Computed values

Calculations on Mo2N (dimolybdenum nitride) (space group R-3m) with DFT-r2SCAN (remark: without LO-TO splitting) yield a highest optical phonon frequency at Γ of 625 cm-1. With DFT-r2SCAN, we obtain for CsRbLiAlH6 (space group P3m1) (remark: without LO-TO splitting) a highest optical phonon frequency at Γ of 1489 cm-1. Calculations on TaMo4 (space group R-3m) with DFT-PBEsol (remark: without LO-TO splitting) yield a highest optical phonon frequency at Γ of 246 cm-1. With DFT-r2SCAN, we obtain for CsRbK2OI2 (space group I4mm) (remark: without LO-TO splitting) a highest optical phonon frequency at Γ of 269 cm-1.